transition-state theory on r2SCAN+rVV10 gives the etch step (*O)2SiF2 + HF(g) + H2O(g) → (*O)SiF3 + *OH + H2O(g) (HF breaking the Si-O back bond, with H2O as the proton's relay; once the site has reacted with 1 HF) on α-cristobalite SiO$_2$(101) with 4.9 NH$_2$ per nm² (1.63 nm² surface cell) (remark: this method missed its lab check on barriers; the surface is metastable, as it has a lower form) a base-10 logarithm of the first-order rate constant in s⁻¹ for reaction of the adsorbed reactant at 25 °C of -7.4, a base-10 logarithm of the first-order rate constant in s⁻¹ for reaction of the adsorbed reactant at 250 °C of 0.4 and a base-10 logarithm of the first-order rate constant in s⁻¹ for reaction of the adsorbed reactant at 600 °C of 4.6.